Q: What does r²SCAN give for orthorhombic MgPdGa2 (space group #63)?
A: The spectral width of the hyperbolic regime is 0.00 eV and the avg. Im ε_inter for λ from 800 to 2500 nm is 38.

Task: estimate the r²SCAN result for tetragonal YRhSb2 (space group #129).
Answer: spectral width of the hyperbolic regime 0.00 eV and avg. Im ε_inter for λ from 800 to 2500 nm 44

Q: What does r²SCAN give for La3GaSi (space group P21/m)?
A: The spectral width of the hyperbolic regime is 0.00 eV and the avg. Im ε_inter for λ from 800 to 2500 nm is 44.

Task: estimate the r²SCAN result for orthorhombic Ca2Al3Si4 (space group #36).
Answer: spectral width of the hyperbolic regime 0.00 eV and avg. Im ε_inter for λ from 800 to 2500 nm 51

Q: What does r²SCAN give for Sr4Au3Ge (space group Pmm2)?
A: The spectral width of the hyperbolic regime is 0.00 eV and the avg. Im ε_inter for λ from 800 to 2500 nm is 25.

Q: What does r²SCAN give for Sr2Au4InSi3 (space group P-4m2)?
A: The spectral width of the hyperbolic regime is 0.00 eV and the avg. Im ε_inter for λ from 800 to 2500 nm is 22.

Task: estimate the r²SCAN result for monoclinic CaIn6Ga2 (space group #12).
Answer: spectral width of the hyperbolic regime 0.00 eV and avg. Im ε_inter for λ from 800 to 2500 nm 82

Q: What does r²SCAN give for Mg2Pd2Zn3 (space group C2/m)?
A: The spectral width of the hyperbolic regime is 0.00 eV and the avg. Im ε_inter for λ from 800 to 2500 nm is 34.

Task: estimate the r²SCAN result for hexagonal LaAg2In (space group #194).
Answer: spectral width of the hyperbolic regime 0.00 eV and avg. Im ε_inter for λ from 800 to 2500 nm 32

Task: estimate the r²SCAN result for orthorhombic Mg2HfIn3 (space group #65).
Answer: spectral width of the hyperbolic regime 0.00 eV and avg. Im ε_inter for λ from 800 to 2500 nm 34

Task: estimate the r²SCAN result for tetragonal Ti4RhGa3 (space group #123).
Answer: spectral width of the hyperbolic regime 0.00 eV and avg. Im ε_inter for λ from 800 to 2500 nm 41

Q: What does r²SCAN give for tetragonal YSc2In (space group #123)?
A: The spectral width of the hyperbolic regime is 0.00 eV and the avg. Im ε_inter for λ from 800 to 2500 nm is 34.

Q: What does r²SCAN give for monoclinic Sr3Ag8Al3 (space group #12)?
A: The spectral width of the hyperbolic regime is 0.00 eV and the avg. Im ε_inter for λ from 800 to 2500 nm is 45.

Q: What does r²SCAN give for rhombohedral Mg2Au4ZnAl (space group #166)?
A: The spectral width of the hyperbolic regime is 0.00 eV and the avg. Im ε_inter for λ from 800 to 2500 nm is 28.

Q: What does r²SCAN give for orthorhombic Mg6Pd (space group #63)?
A: The spectral width of the hyperbolic regime is 0.00 eV and the avg. Im ε_inter for λ from 800 to 2500 nm is 55.

Task: estimate the r²SCAN result for tetragonal In3Sn (space group #123).
Answer: spectral width of the hyperbolic regime 0.00 eV and avg. Im ε_inter for λ from 800 to 2500 nm 52

Q: What does r²SCAN give for tetragonal Sc5RhAu4 (space group #123)?
A: The spectral width of the hyperbolic regime is 0.00 eV and the avg. Im ε_inter for λ from 800 to 2500 nm is 18.

Q: What does r²SCAN give for hexagonal Pd2AuZn6 (space group #189)?
A: The spectral width of the hyperbolic regime is 0.00 eV and the avg. Im ε_inter for λ from 800 to 2500 nm is 42.

Task: estimate the r²SCAN result for Sr2IrCuC (space group P4/mmm).
Answer: spectral width of the hyperbolic regime 0.44 eV and avg. Im ε_inter for λ from 800 to 2500 nm 9.6

Task: estimate the r²SCAN result for monoclinic RbAu2In2 (space group #12).
Answer: spectral width of the hyperbolic regime 0.00 eV and avg. Im ε_inter for λ from 800 to 2500 nm 33

Q: What does r²SCAN give for rhombohedral Sc4Ni2PdAg (space group #166)?
A: The spectral width of the hyperbolic regime is 0.00 eV and the avg. Im ε_inter for λ from 800 to 2500 nm is 13.

Q: What does r²SCAN give for tetragonal ScMg2Rh (space group #99)?
A: The spectral width of the hyperbolic regime is 0.00 eV and the avg. Im ε_inter for λ from 800 to 2500 nm is 42.

Q: What does r²SCAN give for C14 VBe2?
A: The spectral width of the hyperbolic regime is 0.00 eV and the avg. Im ε_inter for λ from 800 to 2500 nm is 45.

Q: What does r²SCAN give for monoclinic CaNi2Sb2 (space group #12)?
A: The spectral width of the hyperbolic regime is 0.00 eV and the avg. Im ε_inter for λ from 800 to 2500 nm is 17.